DFT results

Calculations on La4Zn3 [R-3m, no. 166] with r2SCAN yield a formation energy of -0.22 eV/atom.
With r2SCAN, we obtain for Ga2Mg2Pt [C2/m, no. 12] a formation energy of -0.53 eV/atom.
With r2SCAN, we obtain for Co9ScZr2 [R-3m, no. 166] a formation energy of -0.17 eV/atom.
With r²SCAN+rVV10, we obtain for Ce6S12U [R-3, no. 148] a formation energy of -2.21 eV/atom.
With r2SCAN, we obtain for AlOs2Sc3 [P4/mmm, no. 123] a formation energy of -0.51 eV/atom.
With r2SCAN, we obtain for Au3GeSr4 [Pmm2, no. 25] a formation energy of -0.74 eV/atom.
Calculations on Al3C3Cr2Sc4 [C2/c, no. 15] with r2SCAN yield a formation energy of -0.41 eV/atom.
With r2SCAN, we obtain for Ce3ClGa4 [I4/mcm, no. 140] a formation energy of -1.07 eV/atom.
Calculations on CuOSSc [R-3m, no. 166] with r2SCAN yield a formation energy of -2.12 eV/atom.
Calculations on CaLaPd5Si2 [P4/mmm, no. 123] with r2SCAN yield a formation energy of -0.85 eV/atom.
With r2SCAN, we obtain for FePt14Rh [Amm2, no. 38] a formation energy of -0.05 eV/atom.
Calculations on CaMgZn4 [F-43m] with r2SCAN yield a formation energy of -0.21 eV/atom.
With r²SCAN+rVV10, we obtain for C6H8Li2O4 [P-1, no. 2] a formation energy of -0.80 eV/atom.
Calculations on CoMgO6Si2 [C2/c, no. 15] with r²SCAN+U yield a formation energy of -2.75 eV/atom.
Calculations on Au4CuHf [C2/m, no. 12] with r2SCAN yield a formation energy of -0.30 eV/atom.
With r²SCAN+rVV10, we obtain for C13H12F3IN2 [P-1, no. 2] a formation energy of -0.20 eV/atom.
Calculations on AtS8Ta2 [I422, no. 97] with r²SCAN+rVV10 yield a formation energy of -0.66 eV/atom.
With r2SCAN, we obtain for Sc4NBrCl4 [C2/m] a formation energy of -2.05 eV/atom.
With r2SCAN, we obtain for As2AuCuMg2 [Pm, no. 6] a formation energy of -0.41 eV/atom.
With r2SCAN, we obtain for Au3Pd4Sc2 [C2/m, no. 12] a formation energy of -0.73 eV/atom.
With r²SCAN+rVV10, we obtain for Au2BrCl3Cs6 [C2/m, no. 12] a formation energy of -1.56 eV/atom.
Calculations on Co10FeGe5Mn4 [R-3m, no. 166] with r2SCAN yield a formation energy of -0.27 eV/atom.
With r2SCAN, we obtain for Ac2BiLiS5 [Cmc21, no. 36] a formation energy of -1.78 eV/atom.
With r2SCAN, we obtain for Cu4InY [F-43m, no. 216] a formation energy of -0.30 eV/atom.
With r²SCAN+U, we obtain for MnCmTeO6 [C2/c, no. 15] a formation energy of -2.19 eV/atom.
With r2SCAN, we obtain for La3RhSi2 [Pnma, no. 62] a formation energy of -0.85 eV/atom.
Calculations on Cl6KLiNp [P-31c, no. 163] with r²SCAN+rVV10 yield a formation energy of -2.23 eV/atom.
Calculations on B2MoO9Pr2 [P-1, no. 2] with r2SCAN yield a formation energy of -2.97 eV/atom.
Calculations on Sr2FePaO6 [Fm-3m] with r²SCAN+U yield a formation energy of -3.10 eV/atom.
With r2SCAN, we obtain for Ag2Mg4Ni [R-3m, no. 166] a formation energy of -0.09 eV/atom.
Calculations on O12TiTl2W3 [R-3m, no. 166] with r2SCAN yield a formation energy of -2.28 eV/atom.
Calculations on BaCu4Ga6 [P-6m2, no. 187] with r2SCAN yield a formation energy of -0.21 eV/atom.